## Nb3N2 in R-3c
r²SCAN results
principal component of the electric field gradient at the nitrogen nucleus: -0.17 10²¹ V/m²
field-gradient asymmetry (Vxx − Vyy)/Vzz at the N nucleus: 0.00
highest nuclear quadrupole resonance frequency of nitrogen-14: 0.0616 MHz